Computed values

Q: What does r²SCAN-D4/SMD//B3LYP-D4 with no outer waters give for the aqueous conversion of [Ge(H2PO4)(OH)3(H2O)] (trigonal bipyramidal, singlet, ligand bound by 1 phosphoryl O, protonated at phosphoryl O ×2) to [Ge(H2PO4)(OH)3(H2O)2] (octahedral, singlet, ligand bound by 1 phosphoryl O, protonated at phosphoryl O ×2) (balanced by liquid water; ligand, in any protonation state: phosphate) (remark: not checked against measurements)?
A: The standard ΔG at 25 °C is 20.0 kJ/mol.

Task: estimate the HSE06 result for a C-on-Si substitution neighboring a C-on-Si substitution in low quartz (SiO2) (charge +1, spin 1/2, about C1 symmetry, nucleus: O with 2 Si at 1.61 Å, 2.61 Å from the atom with the most spin).
Answer: principal component of A(¹⁷O) with the smallest absolute value 5.27 MHz, oxygen-17 hyperfine interaction tensor eigenvalue with the middle absolute value 5.41 MHz, oxygen-17 hyperfine interaction tensor eigenvalue farthest from zero -15.2 MHz and core spin-polarisation contribution to A_iso(¹⁷O) 5.39 MHz

Q: What does HSE06 on r²SCAN geometries give for a Ga atom (bonded to 5 O at 1.84 to 2.07 Å) in amorphous In-Ga-Zn oxide (In:Ga:Zn = 2:1:3) (defect-free, quenched sample 1) (remark: such values missed their lab check; a learned potential made the glass)?
A: The ⁷¹Ga quadrupolar coupling constant C_Q is -14.5 MHz.

Task: estimate the optB88-vdW//r²SCAN+rVV10 result for the reaction [C6H15O3Si]* + MoO2Cl2 → Cl* + [C6H15O3Si]MoO2Cl* at a full inhibitor layer of trimethoxy(propyl)silane (bound by Si(nPr)(OMe)3 → SiC6H15O3* + ½ H2; 1.8 per nm²) on clean Pt(111) (1.67 nm² surface unit cell) (remark: not checked against measurements; the top may be a constrained point on the way into the layer).
Answer: apparent activation energy relative to the separated reactants -0.31 eV

Task: estimate the HSE06 on r²SCAN geometries result for a Zn atom (bonded to 4 O; 2.25 Å from the defect) at interstitial H (charge -1; as a hydroxyl; nearest metals Zn at 2.2 Å, Ga at 2.3 Å, Zn at 2.5 Å, Zn at 2.6 Å and Zn at 2.7 Å) in amorphous oxide of Ga and Zn in the atomic ratio 1:5 (remark: such values missed their lab check; a learned potential made the glass; metals trap two of the electrons, and in HSE06 such forms are almost never as stable as charge +1; includes a lasting rearrangement of the glass).
Answer: ⁶⁷Zn C_Q -13.6 MHz

Task: estimate the LDA result for a 3-layer MoSe2 slab with the stacking sequence AbA-CaC-AbA (anions in capital letters, lowest plane first, field D/ε0 applied along the stacking axis, positive bottom to top, atoms not allowed to move, steps give the vacuum over the slab relative to that under it, omitting the drop the field alone would produce) (remark: not checked against measurements).
Answer: potential jump in a -2 V/nm applied perpendicular field -3385.8 mV, potential jump in a -1 V/nm applied perpendicular field -1692.7 mV, potential jump in a -0.4 V/nm applied perpendicular field -677.1 mV, potential jump in a 0 V/nm applied perpendicular field 0.0 mV, potential jump in a 0.4 V/nm applied perpendicular field 677.1 mV and potential jump in a 1 V/nm applied perpendicular field 1692.7 mV

Task: estimate the r2SCAN result for an extra Zn atom in amorphous CaMgSi2O6 (charge +1, mean over cells' lowest sites) (remark: a learned potential made the glass).
Answer: q_Bader(Zn) 0.77 e and total spin magnetic moment 1 μB

Q: What does r²SCAN+rVV10//rev-vdW-DF2 give for the CHCC(O)CHC adsorbate on Ir(211) (remark: the same calculation in rev-vdW-DF2 missed its lab check)?
A: The reaction energy to form it from the gases CH4, H2O and H2 is 5.89 eV.

Q: What does r²SCAN+rVV10 give for the reaction Si-H + HCl → Si-Cl + H2 of one molecule with one Si-H bond in a-SiC:H with 42 at.% H (modeled as Si40C44H60) (at one 1.49 Å bond picked for a low transition state and for a low product, with the attacked Si bonded to 1 H and 3 C, and the leaving H to 1 Si, with the molecule beside it, before it reacts) (remark: the glass is a bond-switching model)?
A: The Si–H distance (attacked atom to leaving atom) is 1.52 Å, the distance from the molecule-derived Cl to the attacked Si site is 3.78 Å, the distance between the Cl of the molecule and the transferred H is 1.32 Å and the r(H···H) between the transferring and leaving atoms is 1.38 Å.

Task: estimate the PW6B95-D3(BJ)//ωB97X-D3(BJ) result for vapor-phase H2 addition to MoOCl3 producing MoH(OH)Cl3 (remark: not checked against measurements).
Answer: ΔrH(298 K) 66.5 kJ/mol

Q: What does B2GP-PLYP-D3(BJ)//ωB97X-D3(BJ) give for vapor-phase Ni(PF3) splitting into one nickel atom and PF3 (remark: not checked against measurements; the double hybrid and the other functionals disagree)?
A: The bond cleavage energy at 0 K is 2.44 eV.

Q: What does transition-state theory on optB88-vdW//r²SCAN+rVV10 give for MoCl5 adsorbed on a full inhibitor layer of (dimethylamino)trimethylsilane (bound by SiMe3(NMe2) + H* → SiC3H9* + C2H7N; 2.5 per nm²) on amorphous Si2N2O with 1.7 NH2, 3.4 OH and 3.4 NH per nm² (1.18 nm² cell, gas at 10 Pa) (remark: not checked against measurements; one patch of a glass that a learned potential made; the slab has a lower form; with estimated vibrations)?
A: The base-10 logarithm of the equilibrium fractional coverage of the intact adsorbate at 400 °C, without reactions is -7.9.

Task: estimate the HSE06 on r²SCAN+rVV10 geometries result for a freestanding HfO2 membrane with (112) faces and 8 cation layers, derived from the tetragonal P42/nmc polymorph (indexed with a = 3.6 Å, b = 3.6 Å, c = 5.2 Å, O adatoms in a peroxo configuration, 1 per 36 Å² cell on each face) (remark: not checked against measurements; the k-mesh can miss a band edge).
Answer: EEA from the bulk CB edge on the high-vacuum-level side of the film 3.16 eV and bulk-referenced electron affinity (lower-vacuum-level side) 2.03 eV

Task: estimate the r²SCAN+rVV10 with spin–orbit coupling result for V_Sn in free-standing monolayer SnSe (puckered) (remark: depends on the cell's size; one charge is never the lowest in HSE06 (negative U); such values missed their lab check).
Answer: acceptor ionization energy (0/−) 0.33 eV, (0/−) thermodynamic transition level below the conduction band edge 0.97 eV and (0/-1) charge transition level relative to the vacuum level -4.32 eV

Task: estimate the r2SCAN result for Cu (Fm-3m) (relaxed [111] tensile loading at a fixed hydrostatic pressure of 4 GPa, with the pressurized crystal as the stress and strain reference).
Answer: ΔH at tensile strain ε = 1% 0.9 meV atom⁻¹, ΔH at tensile strain ε = 2.5% 5.4 meV atom⁻¹, ΔH at tensile strain ε = 5% 20.6 meV atom⁻¹, ΔH at tensile strain ε = 7.5% 44.0 meV atom⁻¹ and ΔH at tensile strain ε = 10% 74.0 meV atom⁻¹

Q: What does CCSD(T)//PBE0-D3(BJ) give for the gas-phase reaction SiH3(NSi2H6) + HF → SiH3F + disilazane (NSi2H6: disilylamido) (remark: not checked against measurements)?
A: The ΔH_rxn at 298 K is -64.3 kJ/mol.

Q: What does HSE06+rVV10 on r²SCAN+rVV10 geometries give for one Li atom on a free-standing 1H-MoS2 monolayer with a top-bottom S vacancy pair at the closest possible separation (as adsorbed, periodic sheet model with 79 atoms)?
A: The energy of the highest occupied state referenced to the atom-side vacuum level is -5.39 eV and the lowest unoccupied level relative to vacuum on the atom side is -4.17 eV.

Q: What does rev-vdW-DF2 give for Ru(CH3C(O)CC(CH3)O)(acac)2 adsorbed on Al-terminated RuAl(100) (acac: acetylacetonate) (remark: close to its periodic image, so may depend on the cell's size)?
A: The d(Ru–C) in the adsorbate is 2.16 Å.

Task: estimate the PBEsol ΔSCF on r²SCAN geometries result for an added O atom (bonded to 1 Al at 1.83 Å and 4 Ti at 2.03 to 2.06 Å; 4.1 Å into the electrode from the electrode's outer plane) at interstitial O (4.1 Å into the electrode from the electrode's outer plane) in a stack of m-HfO2(001) between two Ti3AlC(001) contacts (remark: atoms' shifts narrowly missed their lab check; one small model of the interface; the stack's own moments are left out).
Answer: XPS binding energy of O 1s with respect to the Fermi level, calibrated to a single experimental line 531.82 eV

Task: estimate the r2SCAN result for an O atom (bonded to 1 In, 1 Ga and 1 Zn; 3.27 Å from the defect) at an O vacancy (charge +2; the missing O was bonded to 2 Ga and 1 Zn; nearest metals Ga at 2.2 Å, Zn at 2.3 Å, Ga at 2.6 Å, Zn at 3.0 Å and Ga at 3.3 Å) in amorphous InGaZnO4 with a low mass density of 5.24 g cm⁻³ (remark: not checked against measurements; a learned potential made the glass; the structure isn't a minimum in HSE06; includes a lasting rearrangement of the glass; without the cell's charged background, about 0.2 eV higher per unit of positive charge; with the core hole its sign may differ).
Answer: initial-state oxygen 1s core-electron binding energy minus its mean value in the film without defects -0.66 eV and initial-state O 1s core-level binding energy shift relative to the same atom in the defect-free structure -0.61 eV

Task: estimate the ωB97M-V/SMD//B3LYP-D4 with 12 explicit outer waters result for the aqueous equilibrium [Ce(H2O)8]³⁺ + C4H4O6²⁻ ⇌ [Ce(C4H4O6)(H2O)6]⁺ + 2 H2O (ligand, in any protonation state: L-tartrate) (remark: this method missed its lab check; the method's mean absolute error on like measurements is 1.8 log units).
Answer: decadic logarithm of the complexation constant at 25 °C 3.5 and ΔG° of reaction at 25 °C -19.7 kJ/mol

Q: What does PBEsol give for the band of the C-H stretch of CH3 bonded to N (the 3rd highest in wavenumber of 3 such; one mode per cell) at the reacting site after the step Hf(NEtMe)4 → Hf(NEtMe)3* + NEtMe* on pristine (0001) face of beta-Si3N4 (1.5 nm² supercell) (remark: not checked against measurements; the product may have lower forms; rough, from few k-points)?
A: The infrared intensity per cell, sum of the two in-plane polarizations is 99 km/mol.

Q: What does B2GP-PLYP-D3(BJ)//ωB97X-D3(BJ) give for gaseous MnMe(CO)3 (name: tricarbonyl(methyl)manganese) (remark: not checked against measurements; a ground state's spin is unsure)?
A: The vertical ionization potential is 9.13 eV and the adiabatic IP is 7.46 eV.

Q: What does ωB97M-V/SMD//B3LYP-D4 give for Si–N bond cleavage in Si(OH)3-NHSiF3 (silicon nitride cluster model) via acid hydrolysis with aqueous H3O⁺ (3 additional explicit H₂O, etchant at 1 mol L⁻¹, associative reaction path) (remark: this method missed its lab check; probably too high, as the hydronium must stay beside the bond; ωB97M-V's Si-N barriers are far below those from measured etch rates)?
A: The ΔG‡ component at 25 °C from the electronic energy in vacuum is -30.9 kJ/mol, the ΔΔG‡_solv (continuum model, 25 °C) is 43.4 kJ/mol, the ΔZPVE term in ΔG‡ (25 °C) is 12.2 kJ/mol, the thermal enthalpy contribution to the Gibbs free energy of activation at 25 °C is -2.1 kJ/mol and the −TΔS‡ at 25 °C is 58.4 kJ/mol.

Q: What does r²SCAN+rVV10 give for Mo(CO)6 adsorbed on bare cubic TaN(100), distorted (coverage 0.65 per nm², intact) (remark: this method missed its lab check; a lower magnetic state wasn't used; the thin slab distorts; the surface is metastable, as it has a lower form)?
A: The E_ads (negative for stable adsorption) is -3.48 eV.

Q: What does r²SCAN+rVV10 give for the tetragonal P42/nmc phase of HfO2 with Y (12.5% of cation sites) and Ce (6.25% of cation sites), charge-balanced by vacancies on 3.12% of the O sublattice (zero stress, one Hf26Y4Ce2O62 special quasirandom structure (SQS)) (remark: the tetragonal cell is distorted, and is tetragonal only on average)?
A: The average QTAIM atomic charge of Y is 2.26 e, the average QTAIM atomic charge of Hf is 2.73 e, the average QTAIM atomic charge of Ce is 2.41 e and the average QTAIM atomic charge of O is -1.37 e.

Q: What does RPBE on r²SCAN geometries give for Nb substituting for W at the (112) coherent twin boundary in W (Im-3m) (remark: not checked against measurements)?
A: The ΔE_seg (site adjacent to the fault plane, nearest position, negative = segregation favored) is 0.023 eV.

Task: estimate the ωB97M-V/SMD//B3LYP-D4 result for transition state 2 of the aqueous-phase Al(OH)2(H2O)-SbH2 + HCl reaction (Al–Sb scission, cluster model of AlSb) (3 further explicit waters, etchant at 1 mol/L, its parts already together, a path on which the metal first binds the new group; at this point: Al-Sb breaks).
Answer: Wiberg bond order (WBO) of the aluminum–antimony bond to the leaving group 0.22, charge of the central Al in Knizia's intrinsic atomic orbital scheme 1.35 e and IAO atomic charge on the departing Sb atom -0.49 e

Q: What does PBEsol give for polar orthorhombic (Pca2_1) HfO2, Gd on 12.5% of cation sites, Ti on 6.25% of cation sites, compensating O vacancies on 3.12% of O sites (zero stress, one Hf26Gd4Ti2O62 special quasirandom structure (SQS)) (remark: not checked against measurements; the polar phase is strongly distorted)?
A: The Hill-averaged bulk modulus is 207 GPa and the modulus of rigidity (Hill average) is 90 GPa.

Q: What does ωB97M-V/SMD//B3LYP-D4 give for the wet-etch step in which aqueous OH⁻ breaks the Ti-O bond of the TiO2 cluster model Ti(OH)2F-OTi(OH)3 (hydrolytic pathway, 1 M etchant, 3 added explicit waters) (remark: this method missed its lab check; includes the metal's uptake of water; the metal may hold too few waters; forms with a further bridge, which can be much lower, were left out)?
A: The relative Gibbs energy of the pre-reactive complex (25 °C, separated reactants as zero) is -52.9 kJ/mol, the Gibbs energy of activation Δ‡G from separated reactants (titanium–oxygen bond cleavage, T = 25 °C) is -11.9 kJ/mol and the Gibbs energy ΔG of the post-reactive complex relative to the reactants at infinite separation (25 °C) is -23.2 kJ/mol.

Q: What does r²SCAN+rVV10 give for a Sb-on-Hf substitution in 1T-HfS2 (P-3m1) (remark: this charge state isn't settled)?
A: The nearest-neighbour Sb–S distance, charge state +1 is 2.52 Å, the Sb dopant offset from the lattice site at q = +1 is 0.01 Å, the nearest-neighbour Sb–S distance, charge state -1 is 2.62 Å and the Sb dopant offset from the lattice site at q = -1 is 0.01 Å.

Task: estimate the r2SCAN result for B replacing Si at the coincidence heterointerface of the tetragonal polymorph of WSi2, (110) face, and the Ti-terminated (111) face of TiN (1 solute per 0.71 nm², 4:9 surface unit cell match, twist angle 0.2°, TiN strain 1.2% and 0.4%) (remark: this method missed its lab check; an idealized interface, with no sites tried inside the TiN; the conductor would break within itself first).
Answer: Rice-Wang ΔW_sep per solute, solute retained on the cleaved WSi2 surface (< 0 embrittling) 0.78 eV and solute-induced change in the work of separation per unit area, with the solute left on the WSi2 fracture surface 0.18 J/m2